First-principles data

O4 V1 W1 (Cmmm) | RPBE | magnetization M 0.4 μB/atom
molybdenum (Mo), (110) film, about 9 Å thick, with Fe for the outermost Mo | r2SCAN meta-GGA | magnetization M 1.4 μB/atom